{"formula": "one F atom replacing one O atom in a-InGaZnO4 at a reduced density of 4.75 g/cm³", "case": "charge +1, as a fluoride ion, with F bonded to Ga at 1.91 Å, In at 2.36 Å, In at 2.47 Å", "xc": "r2SCAN meta-GGA", "remark": "a learned potential made the glass", "highest harmonic vibrational frequency of the defect atoms (host fixed) [cm⁻¹]": 409, "Bader partial charge on that fluorine [e]": -0.80}
{"formula": "F_O in amorphous In-Ga oxide (In:Ga = 2:1)", "case": "charge -1, as a fluoride ion, with two electrons trapped near it, with F bonded to In at 2.16 Å, In at 2.20 Å, In at 2.41 Å", "xc": "r2SCAN meta-GGA", "remark": "a learned potential made the glass; in a larger cell the conduction band may take its electrons", "highest harmonic vibrational frequency of the defect atoms (host fixed) [cm⁻¹]": 354, "Bader partial charge on that fluorine [e]": -0.80}
{"formula": "a-InGaZnO (In:Ga:Zn = 1:1:2) with one O atom replaced by F", "case": "charge +1, as a fluoride ion, with F bonded to Zn at 2.01 Å, Zn at 2.02 Å, In at 2.24 Å", "xc": "r2SCAN meta-GGA", "remark": "a learned potential made the glass", "highest harmonic vibrational frequency of the defect atoms (host fixed) [cm⁻¹]": 394, "Bader partial charge on that fluorine [e]": -0.79}
{"formula": "additional H2O unit in noncrystalline Ga2O3 (present as the molecule or as two hydroxyl species)", "case": "charge 0, as two hydroxyls, with O bonded to Ga at 1.92 Å, Ga at 1.94 Å, and O bonded to Ga at 1.88 Å, Ga at 1.95 Å", "xc": "r2SCAN meta-GGA", "remark": "a learned potential made the glass", "highest harmonic vibrational frequency of the defect atoms (host fixed) [cm⁻¹]": 3533, "average net Bader charge on that O [e]": -1.30}
{"formula": "a-InGaZnO (In:Ga:Zn = 2:3:1) with one O atom replaced by F", "case": "charge +1, as a fluoride ion, with F bonded to Ga at 2.06 Å, In at 2.18 Å", "xc": "r2SCAN meta-GGA", "remark": "a learned potential made the glass", "highest harmonic vibrational frequency of the defect atoms (host fixed) [cm⁻¹]": 382, "Bader partial charge on that fluorine [e]": -0.81}
{"formula": "F_O in a-In2O3", "case": "charge +1, as a fluoride ion, with F bonded to In at 2.19 Å, In at 2.26 Å, In at 2.37 Å", "xc": "r2SCAN meta-GGA", "remark": "a learned potential made the glass", "highest harmonic vibrational frequency of the defect atoms (host fixed) [cm⁻¹]": 322, "Bader partial charge on that fluorine [e]": -0.79}
{"formula": "water molecule taken up intact or as two OH groups by an amorphous oxide of indium, gallium and zinc in the atomic ratio 1:1:4", "case": "charge 0, as two hydroxyls, with O bonded to In at 2.12 Å, In at 2.23 Å, and O bonded to Zn at 1.97 Å, In at 2.20 Å, Zn at 2.43 Å", "xc": "r2SCAN meta-GGA", "remark": "a learned potential made the glass", "highest harmonic vibrational frequency of the defect atoms (host fixed) [cm⁻¹]": 3762, "average net Bader charge on that O [e]": -1.27}
{"formula": "a-InGaZnO (In:Ga:Zn = 3:2:1) with one O atom replaced by F", "case": "charge +1, as a fluoride ion, with F bonded to Ga at 1.97 Å, In at 2.20 Å, Zn at 2.30 Å, Zn at 2.40 Å", "xc": "r2SCAN meta-GGA", "remark": "a learned potential made the glass", "highest harmonic vibrational frequency of the defect atoms (host fixed) [cm⁻¹]": 381, "Bader partial charge on that fluorine [e]": -0.80}
{"formula": "interstitial fluorine in amorphous indium gallium zinc oxide (In:Ga:Zn = 3:1:1)", "case": "charge -1, as a fluoride ion, with F bonded to In at 2.23 Å, In at 2.24 Å", "xc": "r2SCAN meta-GGA", "remark": "a learned potential made the glass", "highest harmonic vibrational frequency of the defect atoms (host fixed) [cm⁻¹]": 314, "Bader partial charge on that fluorine [e]": -0.80}